| compound | symmetry | system | functional | Seebeck coefficient (1e+18 cm⁻³ doping, 600 K) [μV K⁻¹] | Seebeck coefficient (1e+19 cm⁻³ doping, 600 K) [μV K⁻¹] | Seebeck coefficient (1e+20 cm⁻³ doping, 600 K) [μV K⁻¹] | Seebeck coefficient (1e+21 cm⁻³ doping, 600 K) [μV K⁻¹] |
|---|---|---|---|---|---|---|---|
| La3NS3 | No. 62 | holes | r2SCAN + SOC | 722 | 524 | 327 | 145 |
| ZnGaAlTe3Se | No. 1 | electrons | HSE06 + SOC | -506 | -314 | -159 | -69 |